Computed values

We ran DFT-PBE on Cd2AlNbS6 (R3) and found that its theoretical band gap is 1.0 eV. When La4AgAlSn2 (C2/m) is calculated with DFT (LDA), the theoretical band gap is 0.0 eV.